Simulation summary

A (001)-oriented surface of CoNi2 in Immm (slab thickness = 3.7 Å) was studied in HISS (remark: doubtful: it includes the strain energy of another functional's geometry), where its surface energy σ equals 1.52 J/m^2.
Within r2SCAN+D3(BJ), a nanosheet of BaBi2F12 in P-1 (layer count 1) is found to have an electron band mass of 1.28 m0.
Within GAM, the point defect Ag_Cd in CdInSbS in R3m (sublattice concentration 1/7) is found to have a calculated energy gap between occupied and unoccupied states of 0.000 eV.
Within r2SCAN, the point defect V_B^{0} in InAl2BP4 in R3m (32-atom host supercell) is found to have a net μ_spin per cell of 1.097 μB and a maximum site-projected spin moment of 0.180 μB.
Within LDA, the point defect V_Ba^{0} in BaSn2O3 in Pnna (relative to the pure elements, supercell of 24 atoms) (remark: doubtful: it includes the strain energy of another functional's geometry) is found to have a ΔEf of 6.78 eV.
Within PBEsol, a (001)-oriented surface of AuAsTe in C2/m (slab thickness = 11.8 Å) (remark: doubtful) is found to have a density of electronic states g(E) within roughly 0.2 eV on either side of the Fermi level of 0.358 states/eV per atom.
Ti2Si2MoC5 in R3m was studied in r2SCAN, where its unit cell dimension a equals 3.180 Å and its c equals 40.88 Å.
Within PBEsol, Mn2Pd3Ag6 in C2/m is found to have an average volume per atom of 15.6 Å³ per atom.
A (101)-oriented surface of Ca4SnP in P4/mmm (slab thickness = 12.3 Å) was studied in LDA (remark: doubtful: it includes the strain energy of another functional's geometry), where its surface energy σ equals 0.60 J/m^2.
Within r2SCAN, a (101)-oriented surface of Hf4CuGa in P4/mcc (slab thickness = 6.1 Å) is found to have a workfunction of 3.75 eV.
Within SG4, Li2H6S3O in Cm (remark: doubtful) is found to have a reciprocal of the direction-averaged inverse hole effective mass of 2.111 m0.
CdZn4S4Se in I-4m2 was studied in HISS, where its calculated minimum direct band gap equals 3.150 eV.
The point defect Na_i^{0} in NaBa2Ni3O6 in Fmmm (24-atom host supercell) was studied in HSE06, where its calculated widest band gap in the vicinity of the Fermi level equals 1.711 eV, its calculated energy gap between occupied and unoccupied states equals 1.216 eV, its net μ_spin per cell equals 1 μB and its maximum site-projected spin moment equals 0.509 μB.
A (11-20)-oriented surface of Y3C2 in R-3m (slab thickness = 7.2 Å) was studied in r2SCAN, where its density of electronic states g(E) within roughly 0.2 eV on either side of the Fermi level equals 0.339 states/eV per atom.
Within HSEsol, the (010) surface of Ti2Nb2CN3 in C2/m (6.1 Å film) is found to have a calculated energy band gap of 0.00 eV.
Within r2SCAN, Ga3AlN3As in Cm is found to have a density of electronic states g(E) within roughly 0.4 eV on either side of the Fermi level of 0.053 states/eV per atom.
Within mTASK, a nanosheet of Hf3ZrS2Se6 in Pm (2 layers thick) is found to have an electron affinity of 4.60 eV.
Within r2SCAN+D3(BJ), the point defect Ta_Hf (next to 3 Se and 3 Te) in Hf3TiSe4Te4 in P3m1 (sublattice concentration 1/9) is found to have a unit cell dimension a of 3.777 Å, a c of 25.90 Å, a ⟨dNN⟩ (dopant site, 6-fold coordination) of 2.715 Å and a per-atom volume change ΔV/V0 of -1.420 %.
As measured, GeS2 (amorphous) has a bulk modulus of 13.5 GPa. Within r2SCAN+D3(BJ), GeS2 in P4_2/nmc is found to have a bulk modulus of 34 GPa.
Within PBEsol, Cd2SPo in I-42d is found to have a formation energy from the elements of -0.37 eV/atom.
Ba4Cu4P2SbAs in Imm2 was studied in r2SCAN, where its density of electronic states g(E) within roughly 0.4 eV on either side of the Fermi level equals 0.204 states/eV per atom.
Within HSE06, a nanosheet of Ge4SSe3 is found to have an electron affinity of 3.16 eV.
Within LDA, a (010)-oriented surface of FeGeOS in P2_12_12_1 (slab thickness = 7.2 Å) is found to have a net spin moment of 0.48 μ_B/atom.
The point defect Bi_Pb in YCuPbS3 in Pnma (sublattice concentration 1/8) was studied in PBEsol, where its calculated widest band gap in the vicinity of the Fermi level equals 0.894 eV and its calculated energy gap between occupied and unoccupied states equals 0.000 eV.